Simulation summary

[ωB97M-V//PBE0-D3(BJ)] gas-phase reaction GaF → Ga + F (remark: not checked against measurements): enthalpy of bond dissociation at 298 K = 578.2 kJ mol⁻¹, Gibbs free energy of reaction at 298 K and 1 bar = 549 kJ mol⁻¹, Gibbs free energy of reaction at 500 K and 1 bar = 528 kJ mol⁻¹, Gibbs free energy of reaction at 700 K and 1 bar = 506 kJ mol⁻¹
[ωB97M-V//PBE0-D3(BJ)] gas-phase reaction LaEtCl2 → LaCl2 + Et (remark: not checked against measurements): enthalpy of bond dissociation at 298 K = 279.2 kJ mol⁻¹, Gibbs free energy of reaction at 298 K and 1 bar = 228 kJ mol⁻¹, Gibbs free energy of reaction at 500 K and 1 bar = 191 kJ mol⁻¹, Gibbs free energy of reaction at 700 K and 1 bar = 155 kJ mol⁻¹
[r²SCAN-D4//PBE0-D3(BJ)] the gas-phase reaction Ge(NMe2)2 → Ge(NMe2) + NMe2 (remark: not checked against measurements): enthalpy of bond dissociation at 298 K = 263.9 kJ mol⁻¹
[PBE0-D3(BJ)] gas-phase reaction TaCl2(OiPr)3 → TaCl2(OiPr)2 + OiPr (remark: not checked against measurements): enthalpy of bond dissociation at 298 K = 414.2 kJ mol⁻¹, entropy change of the reaction at 298 K and 1 bar = 204 J/(mol K)
[PBE0-D3(BJ)] gas-phase reaction Ti(OMe)4(C2H4) → Ti(OMe)4 + C2H4 (remark: not checked against measurements; a ligand is only loosely held): enthalpy of bond dissociation at 298 K = 10.6 kJ mol⁻¹, entropy change of the reaction at 298 K and 1 bar = 110 J/(mol K)
[CCSD(T)//PBE0-D3(BJ)] gas-phase reaction CuCl(py) → CuCl + pyridine, py: pyridine: enthalpy of bond dissociation at 298 K = 206.1 kJ mol⁻¹
[CCSD(T)//PBE0-D3(BJ)] gas-phase reaction ZnH(CF3) → Zn(CF3) + H: enthalpy of bond dissociation at 298 K = 339.6 kJ mol⁻¹
[CCSD(T)//PBE0-D3(BJ)] gas-phase reaction LaCl2(OSiMe3) → LaCl2 + OSiMe3 (remark: not checked against measurements): enthalpy of bond dissociation at 298 K = 563.2 kJ mol⁻¹
[ωB97M(2)//PBE0-D3(BJ)] the gas-phase reaction B(iBu)3 → B(iBu)2 + iBu (remark: not checked against measurements): enthalpy of bond dissociation at 298 K = 421.4 kJ mol⁻¹
[PBE0-D3(BJ)] the gas-phase reaction SnCl3(OAc) → SnCl3 + OAc (remark: not checked against measurements): enthalpy of bond dissociation at 298 K = 329.2 kJ mol⁻¹, entropy change of the reaction at 298 K and 1 bar = 190 J/(mol K)
[ωB97M(2)//PBE0-D3(BJ)] the gas-phase reaction SiH3(CF3) → SiH2(CF3) + H: enthalpy of bond dissociation at 298 K = 391.6 kJ mol⁻¹
[ωB97M-V//PBE0-D3(BJ)] gas-phase reaction GaH2(OH) → GaH(OH) + H (remark: not checked against measurements): enthalpy of bond dissociation at 298 K = 329.9 kJ mol⁻¹, Gibbs free energy of reaction at 298 K and 1 bar = 295 kJ mol⁻¹, Gibbs free energy of reaction at 500 K and 1 bar = 271 kJ mol⁻¹, Gibbs free energy of reaction at 700 K and 1 bar = 247 kJ mol⁻¹
[PBE0-D3(BJ)] gas-phase reaction As(SiH3)Cl2 → AsCl2 + SiH3: enthalpy of bond dissociation at 298 K = 231.4 kJ mol⁻¹, entropy change of the reaction at 298 K and 1 bar = 157 J/(mol K)
[CCSD(T)//PBE0-D3(BJ)] gas-phase reaction Fe(CO)4(py) → Fe(CO)4 + pyridine, py: pyridine (remark: a ground state's spin is unsure; a large T1 diagnostic): enthalpy of bond dissociation at 298 K = 151.6 kJ mol⁻¹
[PBE0-D3(BJ)] the gas-phase reaction Ca(MeCp)2 → Ca(MeCp) + MeCp (remark: not checked against measurements): enthalpy of bond dissociation at 298 K = 367.2 kJ mol⁻¹, entropy change of the reaction at 298 K and 1 bar = 190 J/(mol K)
[ωB97M-V//PBE0-D3(BJ)] gas-phase reaction SiMe3(OiPr) → SiMe3 + OiPr (remark: not checked against measurements): enthalpy of bond dissociation at 298 K = 501.7 kJ mol⁻¹, Gibbs free energy of reaction at 298 K and 1 bar = 447 kJ mol⁻¹, Gibbs free energy of reaction at 500 K and 1 bar = 408 kJ mol⁻¹, Gibbs free energy of reaction at 700 K and 1 bar = 369 kJ mol⁻¹